Relaxed structures from a DFT study of the reaction Al(CH3)2Cl* → Al(CH3)Cl* + CH3* on Al/Sc-terminated Al3Sc(111) precovered with 5.2 I per nm²

They can include metastable forms and reference structures, such as a clean host or a free molecule. Learned potentials proposed many of the starting structures, and made any amorphous part.

A slab (Al48I6Sc16), relaxed in rev-vdW-DF2 with the first 32 atoms held:
70
Lattice="11.5808 0 0 -5.7904 10.0292 0 0 0 25" pbc="T T F"
Sc 0 0 6
Al 2.895 0 6
Sc 5.79 0 6
Al 8.686 0 6
Al -1.448 2.507 6
Al 1.448 2.507 6
Al 4.343 2.507 6
Al 7.238 2.507 6
Sc -2.895 5.015 6
Al 0 5.015 6
Sc 2.895 5.015 6
Al 5.79 5.015 6
Al -4.343 7.522 6
Al -1.448 7.522 6
Al 1.448 7.522 6
Al 4.343 7.522 6
Al 1.448 0.836 8.364
Al 4.343 0.836 8.364
Al 7.238 0.836 8.364
Al 10.133 0.836 8.364
Sc 0 3.343 8.364
Al 2.895 3.343 8.364
Sc 5.79 3.343 8.364
Al 8.686 3.343 8.364
Al -1.448 5.85 8.364
Al 1.448 5.85 8.364
Al 4.343 5.85 8.364
Al 7.238 5.85 8.364
Sc -2.895 8.358 8.364
Al 0 8.358 8.364
Sc 2.895 8.358 8.364
Al 5.79 8.358 8.364
Al 0.013 1.684 10.679
Al 1.464 4.17 10.699
Al 4.35 4.182 10.696
Al 7.249 4.183 10.733
Al -2.897 6.674 10.729
Al 2.903 6.705 10.733
Al -4.328 9.181 10.674
Al 4.315 9.168 10.71
Sc 2.905 1.665 10.759
Al 5.798 1.658 10.808
Sc 8.69 1.669 10.787
Al -1.425 4.161 10.81
Sc 0.002 6.683 10.783
Sc 5.794 6.685 10.81
Al -1.434 9.196 10.809
Al 1.441 9.2 10.809
Sc 0.005 -0.001 12.939
Al -1.37 2.438 13.15
Al 1.397 2.505 13.07
Al 4.36 2.582 13.119
Al 7.195 2.579 13.107
Al 0.07 4.971 13.107
Sc 2.913 5.025 13.111
Al -1.546 7.54 13.089
Al 1.53 7.523 13.136
Al 5.763 4.94 13.158
Sc 8.68 5.018 13.175
Al -4.337 7.628 13.225
Al 4.341 7.594 13.179
Al -2.99 9.989 13.162
Al 2.986 9.963 13.208
Sc 5.782 0.01 13.362
I 3.838 1.131 15.545
I -1.261 4.073 15.501
I -0.097 7.873 15.513
I 7.643 1.073 15.568
I 7.086 6.068 15.573
I 3.023 5.272 15.851
